Simulation summary

When Mg4Ge2SnSiN8 in P1, #1 is calculated with GGA-PBE, the mean interatomic distance between tin and its 4 nearest neighbouring atoms is 2.063 Å. We ran GGA-PBEsol on Zn2SnSiN4 in Pc, #7 and found that its mean interatomic distance between tin and its 4 nearest neighbouring atoms is 2.035 Å. When Ge2SnSiO8 in P1, #1 is calculated with GGA-PBEsol, the mean interatomic distance between tin and its 4 nearest neighbouring atoms is 1.942 Å. We ran GGA-PBEsol on ZrSnHf4O12 in I222 and found that its mean interatomic distance between tin and its 4 nearest neighbouring atoms is 1.930 Å. We ran GGA-PBEsol on SnGeSi2O8 in P1, #1 and found that its mean interatomic distance between tin and its 4 nearest neighbouring atoms is 1.948 Å. When ordered Sn0.75Ge0.25F2 in C2, #5 is calculated with GGA-PBEsol, the mean interatomic distance between tin and its 4 nearest neighbouring atoms is 2.234 Å and the mean interatomic distance between germanium and its 4 nearest neighbouring atoms is 2.043 Å. We ran GGA-PBEsol on ordered Ge0.375Sn0.625 in Cm, #8 and found that its mean interatomic distance between tin and its 4 nearest neighbouring atoms is 2.735 Å.